{"formula": "Si(100)-(2×1), with one Cl on each dimer atom", "case": "etch step (*Si)2GeCl2 + HCl(g) → (*Si)GeCl3 + *SiH (HCl breaking the Ge-Si back bond; once the site has reacted with 1 Cl2; Ge in place of the reacting Si atom), 1.18 nm² cell", "xc": "transition-state theory on HSE06-D3(BJ)//r2SCAN+rVV10 with a CCSD(T) cluster correction", "remark": "r2SCAN+rVV10 missed its lab check on barriers; a lower path may exist; includes the strain of a crowded layer", "log10 of the gas-surface reaction rate per open site in s⁻¹ at 1 Torr and 25 °C, gas phase as the initial state": -27.3, "log10 of the gas-surface reaction rate per open site in s⁻¹ at 1 Torr and 250 °C, gas phase as the initial state": -14.6, "log10 of the gas-surface reaction rate per open site in s⁻¹ at 1 Torr and 600 °C, gas phase as the initial state": -7.6, "log10 k_ads→TS (s⁻¹) at 25 °C, adsorbed state as reactant": -21.9, "log10 k_ads→TS (s⁻¹) at 250 °C, adsorbed state as reactant": -7.8}